DFT results

Compound & Symmetry & Functional & Shear modulus (Hill average) [GPa] & Young's modulus (Hill average) [GPa] & Elastic constant C11 [GPa] & Elastic constant C12 [GPa] & Elastic constant C13 [GPa] & Elastic constant C33 [GPa] \\
\hline
tetragonal ZnMgGeSe$_{4}$ & I$\bar{4}$ & SevenNet-l3i5 (machine-learned potential) & 16.20 & 41.93 & 49.78 & 29.57 & 26.21 & 43.46 \\
tetragonal YTeBr & P4/nmm & PET-OMat-S+D3(BJ) (machine-learned potential) & 26.14 & 68.62 & 81.35 & 59.52 & 36.41 & 122.4 \\